1. CuAu-ordered GaSb0.5As0.5 in P-4m2, #115, element: Sb: PBEsol, harmonic PBEsol rms displacement of Sb along one axis at 298 K 0.0979 angstrom